First-principles data

[a mean-field microkinetic model on rev-vdW-DF2 (worse than guessing on published processes)] thermal ALD of Mo on Mo(110) from Mo(PhEt)2, then chd, doses: 10 Pa for 2 s then 100 Pa for 10 s, with 5 s purges, PhEt: ethylbenzene, chd: 1,3-cyclohexadiene (remark: this model missed its lab check; the model has no sink for the precursor's carbon, so any that stays limits growth; no growth of Mo, with solid MoC favoured; that may be false, as this functional puts deposition too far uphill): net GPC (Mo, 100 °C) = 0.00 atoms/nm²
[a mean-field microkinetic model on rev-vdW-DF2 (worse than guessing on published processes)] thermally activated (plasma-free) ALD of MoSi2 on tetragonal MoSi2(112) with Si termination, half-cycles in the order MoO2Br2, SiH4, doses: 10 Pa for 2 s then 100 Pa for 10 s, with 5 s purges (remark: this model missed its lab check; some by-products' volatility is assumed; saturation is unsure, as dense layers rebuild the surface; no growth of MoSi2, with solid SiO2 favoured; that may be false, as this functional puts deposition too far uphill; not yet steady): net GPC (Mo, 100 °C) = 0.0070 atoms/nm², net GPC (Si, 100 °C) = 0.014 atoms/nm², net GPC (Mo, 200 °C) = 0.0057 atoms/nm², net GPC (Si, 200 °C) = 0.011 atoms/nm²
[a mean-field microkinetic model on rev-vdW-DF2 (worse than guessing on published processes)] Mo3Si thermal ALD with alternating MoI4 and Si3H8 pulses, MoI4 first, on Si-terminated Mo3Si(110), doses: 10 Pa for 2 s then 100 Pa for 10 s, with 5 s purges (remark: this model missed its lab check; growth from the precursor alone may be false; some by-products' volatility is assumed; by-products leave only because the model's crowding weakens their binding; unlimited, CVD-like growth from an endless supply of gas, off the film's composition): net GPC (Mo, 400 °C) = 6600 atoms/nm², net GPC (Si, 400 °C) = 13000 atoms/nm²